{"compound": "MoTe2", "space_group": "P21/m", "method": "r2SCAN+rVV10", "exfoliation energy [meV/Å²]": 21.0, "E_exfoliation [meV per atom]": 77, "monolayer density of states at the Fermi level [per eV per atom]": 0.17, "single-layer band overlap [eV]": 0.18, "work function W of the 2D sheet [eV]": 4.70}
{"compound": "ZnSb2Te", "space_group": "No. 160", "method": "r2SCAN+rVV10", "exfoliation energy [meV/Å²]": 28.9, "E_exfoliation [meV per atom]": 112, "vacuum level difference between the two sides of the monolayer [eV]": 1.53, "layer thickness d (between outermost atomic centres) [Å]": 5.09}
{"compound": "CaSn3Cl8", "space_group": "No. 166", "method": "r2SCAN+rVV10", "exfoliation energy [meV/Å²]": 11.3, "E_exfoliation [meV per atom]": 60, "ionization potential of the 2D sheet [eV]": 6.90}
{"compound": "BaFeP", "space_group": "P4/nmm", "method": "r2SCAN+rVV10", "exfoliation energy [meV/Å²]": 51.8, "E_exfoliation [meV per atom]": 132, "monolayer density of states at the Fermi level [per eV per atom]": 1.19, "work function W of the 2D sheet [eV]": 2.96, "layer thickness d (between outermost atomic centres) [Å]": 5.70}
{"compound": "PtV2S6", "space_group": "C2/m", "method": "r2SCAN+rVV10", "exfoliation energy [meV/Å²]": 24.5, "E_exfoliation [meV per atom]": 81, "monolayer density of states at the Fermi level [per eV per atom]": 0.17, "single-layer band overlap [eV]": 0.04, "work function W of the 2D sheet [eV]": 6.15}